DFT results

Co₂Ni₂CuPd [P3m1], (1,1) superlattice; PET-OMat-S (machine-learned potential); volume per atom 12 A^3/atom
Sn2Si3Ge3 [Pm], 1 + 1 superlattice; GFN1-xTB (tight binding); volume per atom 25 A^3/atom
ordered TiTaSi₁.₅Ge₀.₅ [Pm]; PBE; density of states within about 0.4 eV of the Fermi energy 0.620 states/eV per atom
ordered Al₀.₂₅In₀.₂₅Ga₀.₅Sb [P-4m2], (1,1) superlattice; PET-OMat-S (machine-learned potential); bulk modulus B0 42 GPa